{"compound": "Mn-substituted polar orthorhombic HfO2 with Mn on 9.38% of cation sites and 4.69% of the O sites vacant to compensate it", "system": "fully relaxed, one Hf29Mn3O61 special quasirandom structure (SQS), single-domain, x_1 along the long axis and x_3 along P, with P referenced to fluorite", "method": "r2SCAN+rVV10", "remark": "not checked against measurements; the polar phase is strongly distorted; uncertain, as one strain is very soft", "piezo coefficient d33 [pm/V]": 1.3, "piezo coefficient d31 [pm/V]": 4.7, "piezo coefficient d32 [pm/V]": -1.9, "piezo coefficient d15 [pm/V]": 2.1, "piezo coefficient d24 [pm/V]": 13.0}
{"compound": "wz-AlN:Zn,Hf with 8.33% Zn and 8.33% Hf as percentages of all cation sites", "system": "fully relaxed, single Al40Zn4Hf4N48 SQS, single domain", "method": "HSE06", "remark": "the same calculation in r2SCAN+rVV10 missed its lab check", "piezo coefficient d33 [pm/V]": 7.8, "piezo coefficient d31 [pm/V]": -3.1, "piezo coefficient d15 [pm/V]": -2.9, "d33,f of a substrate-clamped film along the c axis [pm/V]": 5.53}
{"compound": "cation-codoped polar orthorhombic ZrO2 containing Lu (3.12% of cation sites) and Ta (3.12% of cation sites)", "system": "fully relaxed, one Zr30LuTaO64 special quasirandom structure (SQS), single-domain, x_1 along the long axis and x_3 along P, with P referenced to fluorite", "method": "HSE06", "remark": "not checked against measurements", "piezo coefficient d33 [pm/V]": -1.6, "piezo coefficient d31 [pm/V]": -4.8, "piezo coefficient d32 [pm/V]": -2.4, "piezo coefficient d15 [pm/V]": -4.1, "piezo coefficient d24 [pm/V]": 7.3, "d33,f of a substrate-clamped film along the c axis [pm/V]": -3.62}
{"compound": "wurtzite Al0.67Sc0.33N:Ge with 18.8% cation-site substitution and 6.25% of cation sites vacant for charge compensation", "system": "fully relaxed, single Al20Sc16Ge9N48 SQS, single domain", "method": "HSE06", "remark": "the same calculation in r2SCAN+rVV10 missed its lab check", "piezo coefficient d33 [pm/V]": 22.2, "piezo coefficient d31 [pm/V]": -7.2, "piezo coefficient d15 [pm/V]": -2.1, "d33,f of a substrate-clamped film along the c axis [pm/V]": 13.72}
{"compound": "wz-GaN:Be,Ti with 12.5% Be and 12.5% Ti as percentages of all cation sites", "system": "fully relaxed, single Ga36Be6Ti6N48 SQS, single domain", "method": "r2SCAN", "remark": "the same calculation in r2SCAN+rVV10 missed its lab check", "piezo coefficient d33 [pm/V]": 3.9, "piezo coefficient d31 [pm/V]": -1.6, "piezo coefficient d15 [pm/V]": -1.7, "d33,f of a substrate-clamped film along the c axis [pm/V]": 2.89}
{"compound": "polar orthorhombic HfO2 (No. 29) with Sr on 6.25% of cation sites, filling adjacent cation planes perpendicular to the b axis one after another, and compensating vacancies on 3.12% of O sites", "system": "mechanically free, Hf30Sr2O62 cell, monodomain, long axis as 1, polarization as 3, sign of P taken from the fluorite reference", "method": "HSE06", "remark": "not checked against measurements", "piezo coefficient d33 [pm/V]": -2.0, "piezo coefficient d31 [pm/V]": -8.8, "piezo coefficient d32 [pm/V]": -1.7, "piezo coefficient d15 [pm/V]": -12.5, "piezo coefficient d24 [pm/V]": 2.4, "d33,f of a substrate-clamped film along the c axis [pm/V]": -4.21}
{"compound": "Sc- and F-doped o-HfO2 (Pca2₁), Sc on 6.25% of cation sites and F on 3.12% of anion sites", "system": "fully relaxed, one Hf30Sc2O62F2 special quasirandom structure (SQS), single-domain, x_1 along the long axis and x_3 along P, with P referenced to fluorite", "method": "LDA", "remark": "not checked against measurements", "piezo coefficient d33 [pm/V]": -2.3, "piezo coefficient d31 [pm/V]": -1.5, "piezo coefficient d32 [pm/V]": -1.9, "piezo coefficient d15 [pm/V]": -1.8, "piezo coefficient d24 [pm/V]": 6.8, "d33,f of a substrate-clamped film along the c axis [pm/V]": -3.42}
{"compound": "wz-GaN:Mg,Ge with 4.17% Mg and 4.17% Ge as percentages of all cation sites", "system": "fully relaxed, single Ga44Mg2Ge2N48 SQS, single domain", "method": "LDA", "remark": "the same calculation in r2SCAN+rVV10 missed its lab check", "piezo coefficient d33 [pm/V]": 2.9, "piezo coefficient d31 [pm/V]": -1.5, "piezo coefficient d15 [pm/V]": -3.5, "d33,f of a substrate-clamped film along the c axis [pm/V]": 2.12}